Calculated properties

Mo3Al (Pm-3n), B migration by the interstitial mechanism; r2SCAN+rVV10 + harmonic transition-state theory on rescaled r2SCAN geometries and vibrations (remark: not checked against measurements; most of the impurity would be trapped at vacancies, so a measured diffusivity would be lower); base-10 logarithm of the diffusivity D (m²/s) at 100 °C: -14.5; base-10 logarithm of the diffusivity D (m²/s) at 400 °C: -11.0; base-10 logarithm of the diffusivity D (m²/s) at 800 °C: -9.5; Arrhenius activation energy E_a of diffusion at 400 °C: 0.57 eV; log10 D_0 (D_0 in m²/s, T = 400 °C): -6.8
hafnium (P63/mmc, hexagonal), diffusion of interstitial chlorine, along [001], the slowest diffusion direction; PBEsol + harmonic transition-state theory on rescaled r2SCAN geometries and vibrations (remark: not checked against measurements); base-10 logarithm of the diffusivity D (m²/s) at 100 °C: -33.9; base-10 logarithm of the diffusivity D (m²/s) at 400 °C: -21.4; base-10 logarithm of the diffusivity D (m²/s) at 800 °C: -15.7; Arrhenius activation energy E_a of diffusion at 400 °C: 2.06 eV; log10 D_0 (D_0 in m²/s, T = 400 °C): -6.0
tantalum carbide (Fm-3m, cubic), diffusion of interstitial phosphorus, resting state: P_C + kicked-out C; RPBE + harmonic transition-state theory on rescaled r2SCAN geometries and vibrations (remark: not checked against measurements; the small cell strains the interstitial, raising its energy; the small cell strains the saddle, raising its energy; most of the impurity would be trapped at vacancies, so a measured diffusivity would be lower; reaching this path from the most stable site may cost more); base-10 logarithm of the diffusivity D (m²/s) at 100 °C: -43.3; base-10 logarithm of the diffusivity D (m²/s) at 400 °C: -27.4; base-10 logarithm of the diffusivity D (m²/s) at 800 °C: -20.0; Arrhenius activation energy E_a of diffusion at 400 °C: 2.64 eV; log10 D_0 (D_0 in m²/s, T = 400 °C): -7.6
zirconium nitride (Fm-3m, cubic), diffusion of interstitial bromine, resting state: Br_N + kicked-out N; PBEsol + harmonic transition-state theory on rescaled r2SCAN geometries and vibrations (remark: not checked against measurements; the small cell strains the interstitial, raising its energy; the small cell strains the saddle, raising its energy; most of the impurity would be trapped at vacancies, so a measured diffusivity would be lower); base-10 logarithm of the diffusivity D (m²/s) at 100 °C: -44.7; base-10 logarithm of the diffusivity D (m²/s) at 400 °C: -28.0; base-10 logarithm of the diffusivity D (m²/s) at 800 °C: -20.2; Arrhenius activation energy E_a of diffusion at 400 °C: 2.78 eV; log10 D_0 (D_0 in m²/s, T = 400 °C): -7.2
osmium (P63/mmc, hexagonal), diffusion of interstitial fluorine, in the direction of most rapid transport, [001]; RPBE + harmonic transition-state theory on rescaled r2SCAN geometries and vibrations (remark: not checked against measurements; most of the impurity would be trapped at vacancies, so a measured diffusivity would be lower; reaching this path from the most stable site may cost more); base-10 logarithm of the diffusivity D (m²/s) at 100 °C: -18.8; base-10 logarithm of the diffusivity D (m²/s) at 400 °C: -13.2; base-10 logarithm of the diffusivity D (m²/s) at 800 °C: -10.5; Arrhenius activation energy E_a of diffusion at 400 °C: 0.95 eV; log10 D_0 (D_0 in m²/s, T = 400 °C): -6.0
gold (Fm-3m, cubic), diffusion of interstitial nitrogen; r2SCAN + harmonic transition-state theory (remark: this method missed its lab check on diffusivities); base-10 logarithm of the diffusivity D (m²/s) at 100 °C: -15.4; base-10 logarithm of the diffusivity D (m²/s) at 400 °C: -11.3; base-10 logarithm of the diffusivity D (m²/s) at 800 °C: -9.4; Arrhenius activation energy E_a of diffusion at 400 °C: 0.68 eV; log10 D_0 (D_0 in m²/s, T = 400 °C): -6.2
vanadium disilicide (P6222, hexagonal), diffusion of interstitial bromine, Br replacing Si at rest, the Si atom expelled, D along [001] (slowest direction); r2SCAN + harmonic transition-state theory (remark: not checked against measurements; the lowest interstitial has a host atom off its site, which may take a high barrier to reach; in the undisturbed crystal it would dissolve less, bind to vacancies much more strongly and perhaps move faster; the small cell strains the saddle, raising its energy; most of the impurity would be trapped at vacancies, so a measured diffusivity would be lower); base-10 logarithm of the diffusivity D (m²/s) at 100 °C: -32.9; base-10 logarithm of the diffusivity D (m²/s) at 400 °C: -21.7; base-10 logarithm of the diffusivity D (m²/s) at 800 °C: -16.5; Arrhenius activation energy E_a of diffusion at 400 °C: 1.86 eV; log10 D_0 (D_0 in m²/s, T = 400 °C): -7.8
platinum dialuminide (Fm-3m, cubic), diffusion of interstitial carbon, resting state: C_Pt + kicked-out Pt; RPBE + harmonic transition-state theory on rescaled r2SCAN geometries and vibrations (remark: not checked against measurements; the lowest interstitial has a host atom off its site, which may take a high barrier to reach; in the undisturbed crystal it would dissolve less, bind to vacancies more strongly and perhaps move faster); base-10 logarithm of the diffusivity D (m²/s) at 100 °C: -24.0; base-10 logarithm of the diffusivity D (m²/s) at 400 °C: -16.6; base-10 logarithm of the diffusivity D (m²/s) at 800 °C: -13.1; Arrhenius activation energy E_a of diffusion at 400 °C: 1.23 eV; log10 D_0 (D_0 in m²/s, T = 400 °C): -7.3
ruthenium (P63/mmc, hexagonal), diffusion of interstitial sulfur, easiest diffusion direction, lying in (001); PBEsol + harmonic transition-state theory on rescaled r2SCAN geometries and vibrations (remark: not checked against measurements; the small cell strains the interstitial, raising its energy; the small cell strains the saddle, raising its energy; most of the impurity would be trapped at vacancies, so a measured diffusivity would be lower); base-10 logarithm of the diffusivity D (m²/s) at 100 °C: -19.3; base-10 logarithm of the diffusivity D (m²/s) at 400 °C: -13.5; base-10 logarithm of the diffusivity D (m²/s) at 800 °C: -10.7; Arrhenius activation energy E_a of diffusion at 400 °C: 0.97 eV; log10 D_0 (D_0 in m²/s, T = 400 °C): -6.2
titanium carbide (Fm-3m, cubic), diffusion of interstitial fluorine, resting state: F_C + kicked-out C; r2SCAN + harmonic transition-state theory (remark: not checked against measurements; one saddle of the network is mostly a move of host atoms, with an assumed prefactor; a lower path may have been missed; most of the impurity would be trapped at vacancies, so a measured diffusivity would be lower); base-10 logarithm of the diffusivity D (m²/s) at 100 °C: -69.6; base-10 logarithm of the diffusivity D (m²/s) at 400 °C: -41.2; base-10 logarithm of the diffusivity D (m²/s) at 800 °C: -28.0; Arrhenius activation energy E_a of diffusion at 400 °C: 4.72 eV; log10 D_0 (D_0 in m²/s, T = 400 °C): -5.8
an extra S atom in amorphous WN, mean over cells, no tunneling; PBEsol + harmonic transition-state theory on rescaled r2SCAN geometries and vibrations (remark: not checked against measurements; an unconverged hop may be higher; the glass itself settled at a site, which makes this unsure; a most stable site has a host atom moved to another place, and a lower one may have been missed; for H in metallic glasses such barriers are mostly above the measured ones; a learned potential made the glass; may be off by several orders of magnitude); lg(D/(m²·s⁻¹)) at 25 °C: -83.8; lg(D/(m²·s⁻¹)) at 100 °C: -68.4; lg(D/(m²·s⁻¹)) at 400 °C: -41.0